First-principles data

Task: estimate the r²SCAN result for a Zn atom (bonded to 4 O; 3.52 Å from the defect) at interstitial H (charge -1; as a hydroxyl; nearest metals Zn at 2.5 Å, Zn at 2.6 Å, Ga at 2.9 Å, In at 3.4 Å and Ga at 3.5 Å) in amorphous 1:1:2 indium-gallium-zinc oxide (remark: such values missed their lab check; a learned potential made the glass; metals trap two of the electrons, and in HSE06 such forms are almost never as stable as charge +1).
Answer: quadrupole coupling C_Q of ⁶⁷Zn -14.0 MHz and field-gradient asymmetry η 0.53